{"compound": "amorphous Si3N4, surface groups: 4.3 NH2/nm² + 4.3 NH/nm²", "system": "reaction [C11H19O2]* + MoCl5 → Cl* + [C11H19O2]MoCl4 at a full inhibitor layer of 2,2,6,6-tetramethyl-3,5-heptanedione (enol) (bound by Hthd + NH2* → C11H19O2* + NH3; 1.7 per nm²), less one molecule per cell,, supercell area of 1.16 nm²", "method": "optB88-vdW//r2SCAN+rVV10", "remark": "not checked against measurements; its edge-sharing tetrahedra may be unusually reactive; one patch of a glass that a learned potential made; the reference layer relaxed to a lower form; the slab has a lower form", "reaction energy from the separated reactants to the separated products [eV]": -0.60}
{"compound": "amorphous SiO2 with 4.1 OH per 100 Å² of surface", "system": "reaction [C2H3O2]* + Hf(MeCp)2Me(OMe) → Me* + [C2H3O2]Hf(MeCp)2(OMe) (Hf(MeCp)2Me(OMe) = methoxo(methyl)bis(methylcyclopentadienyl)hafnium) at a full inhibitor layer of acetic acid (bound by AcOH + OH* → C2H3O2* + H2O; 3.4 per nm²), less one molecule per cell,, supercell area of 1.45 nm²", "method": "rev-vdW-DF2//r2SCAN+rVV10", "remark": "not checked against measurements; one patch of a glass that a learned potential made; the slab has a lower form", "reaction energy from the separated reactants to the adsorbed products [eV]": -1.41}
{"compound": "the reaction Ru(EtCp)(dmpd)* → Ru(dmpd)* + (EtCp)* on Ru(0001) precovered with 10.1 H per nm²", "system": "1.59 nm² cell, dmpd: 2,4-dimethylpentadienyl", "method": "RPBE//rev-vdW-DF2", "remark": "the layer rearranges into a higher form than its reference, and a lower one may exist; the search may have missed a lower arrangement of the layer; DFT didn't follow the whole path; the saddle is mainly another motion than the bond's breaking; the clean surface's value is doubtful", "change in transition-state energy from the clean surface, with both energies relative to the gas [eV]": 0.79}
{"compound": "(11-20) 180° domain wall in wurtzite LiI", "system": "armchair-type inversion domain boundary (IDB)", "method": "DFT (PBEsol)", "remark": "not checked against measurements", "E_DW [mJ/m²]": 26.8, "domain-wall migration barrier per unit area [mJ/m²]": 29.9, "polarisation change across the domain wall [μC/cm2]": 44.6}
{"compound": "interstitial O2 in amorphous Ga-Zn-O (Ga:Zn = 1:2)", "system": "charge -2, as a peroxide ion, with O bonded to Zn at 1.97 Å, Zn at 2.10 Å, and O bonded to Zn at 2.04 Å, Zn at 2.09 Å, Zn at 2.20 Å", "method": "r2SCAN meta-GGA", "remark": "a learned potential made the glass", "O–O bond length [Å]": 1.486, "harmonic wavenumber of the highest localised defect vibration (host immobilised) [cm⁻¹]": 858, "mean Bader charge on those oxygen atoms [e]": -0.71}
{"compound": "gas-phase dissociative electron attachment e⁻ + AlMe2(NHMe) → AlMe2 + NHMe⁻", "method": "PBE0-D3(BJ)//ωB97X-D3(BJ)", "remark": "not checked against measurements", "thermodynamic threshold (T = 0 K) [eV]": 3.85}
{"compound": "4-formula-unit SrTiO3 perovskite supercell with 1 Hf substituted for Ti", "system": "(001)-oriented film clamped to a SrMoO3 substrate lattice, P1 phase, pseudocubic axes with a ≤ b, monodomain at 0 K and fixed strain", "method": "DFT (PBEsol)", "remark": "the same calculation in r2SCAN+rVV10 missed its lab check; for one orientation of the dopants; the cell is polar, so this may be a frozen ferroelectric's response; omits the quantum motion that keeps real SrTiO3 non-polar", "effective out-of-plane k value over ±1 MV/cm": 53.8, "induced polarization along the film normal at E = 1 MV/cm (stiffer bias polarity) [μC/cm2]": 4.08, "energy stored per unit volume at a through-thickness field of 1 MV/cm of the stiffer polarity [J/cm³]": 1.99}
{"compound": "adsorbed CH3CH(CH3)NCCHNC(C)CH3 on Al/Co-terminated CoAl(110)", "method": "r2SCAN+rVV10//rev-vdW-DF2", "remark": "the same calculation in rev-vdW-DF2 missed its lab check; the slab's lower magnetic state isn't used", "formation energy w.r.t. CH4(g) + NH3(g) + H2(g) [eV]": 8.07}
{"compound": "Cl atom transfer from adsorbed AlClI to the Al-terminated Al3Ta(110) surface, leaving AlI*", "method": "r2SCAN+rVV10//rev-vdW-DF2", "remark": "the same calculation in rev-vdW-DF2 missed its lab check; the top lies below the separated reactants or products", "energy barrier for the surface reaction from the adsorbed initial state [eV]": 0.60}
{"compound": "gas-phase dissociative ionization e⁻ + ZrCp(OH)2 → Zr(OH)2⁺ + Cp + 2 e⁻", "method": "B2GP-PLYP-D3(BJ)//ωB97X-D3(BJ)", "remark": "not checked against measurements", "thermodynamic threshold (T = 0 K) [eV]": 10.87}
{"compound": "β-SiZr", "space_group": "Cmcm", "system": "monocrystalline with (011) top facet, current flow in the plane of that facet and normal to [100], zero surface specularity", "method": "r2SCAN + a Boltzmann size-effect model", "remark": "not checked against measurements; its bulk resistivity comes from a calculation that missed its lab check", "electrical resistivity as a 5 nm thin film at 295 K [uOhm cm]": 35.3, "electrical resistivity as a 10 nm thin film at 295 K [uOhm cm]": 25.0, "electrical resistivity as a 20 nm thin film at 295 K [uOhm cm]": 19.3}
{"compound": "gaseous MoCpBr2", "system": "name: dibromo(cyclopentadienyl)molybdenum", "method": "ωB97X-D3(BJ)", "q_Hirshfeld(Mo) [e]": 0.47, "Hirshfeld charge on the Cp ligand [e]": 0.11, "Hirshfeld partial charge on each bromine atom [e]": -0.29, "spin population (Hirshfeld) of the molybdenum atom": 2.46, "total Hirshfeld spin population of the C5H5 fragment": 0.21, "Hirshfeld spin population on each Br atom": 0.17}